First-principles data

Within PBEsol+DMFT, Hf₂MnCo₃ [#166] is found to have a largest lasting moment of a d shell in the paramagnet of 1.760 μB and a largest instantaneous moment of a d shell of 2.544 μB. A (112̄0)-oriented surface of Zr₃NbC₂N₂ [#187] (slab thickness = 6.3 Å) was studied in PBEsol+DMFT, where its largest lasting moment of a d shell in the paramagnet equals 0.160 μB, its largest instantaneous moment of a d shell equals 1.663 μB and its mass enhancement of the quasiparticles equals 1.030.